Computed values

Crystal, Symmetry, Method, m_h* (∥ c) [m_e], Effective hole mass parallel to a [m_e]
Sr5Al2F16, #68, r2SCAN, 8.9, 13